DFT results

According to GW (G0W0 from r²SCAN), Ga₂GeMgP₄ [Pmn2₁] (start: r²SCAN) has a computed band gap of 2.25 eV.
At the HSE06 level, ordered Sn₀.₇₅Ge₀.₂₅O₂ [Immm] shows a computed band gap of 2.97 eV.
According to HSE06, Gd₃InO₆ [R3̄] has a computed band gap of 4.98 eV.
According to r²SCAN, InNi₄Yb [F4̄3m] has a computed band gap of 0.00 eV.
At the r²SCANh level, Ag₁₅B₁₆BrO₃₂ [P1] shows a computed band gap of 2.58 eV.
According to r²SCAN, Co₂O₁₁Te₂W₄ [I4/mmm] has a computed band gap of 0.00 eV.
At the HSE06 level, Ac₂O₇Zr₂ [P2₁] shows a computed band gap of 5.65 eV.
According to HSE06, Ga₄N₁₆Sb₃TaZn₈ [P1] has a computed band gap of 2.32 eV.
At the HSE06 level, La3O4(NO3) [P-1] shows a computed band gap of 3.07 eV.
According to HSE06, La₄Pd₂Te₈Th [C2] has a computed band gap of 1.04 eV.
According to HSE06, AsBiCa₂O₆ [Cmc2₁] has a computed band gap of 4.53 eV.
At the HSE06 level, BaCaAgIO6 [Cm] shows a computed band gap of 3.72 eV.